Formula  Case  Theory  Remark  XPS chemical shift ΔEb of the Ga 2p level relative to its mean in the defect-free film [eV]
InGaZnO4 (amorphous, low density, 5.53 g/cm³)  Ga atom (neighbours O at 1.82, 1.84, 1.84 and 1.88 Å; nearest metal In at 2.93 Å), no defects, quench #1  HSE06 ΔSCF on r2SCAN geometries  not checked against measurements; a learned potential made the glass  0.02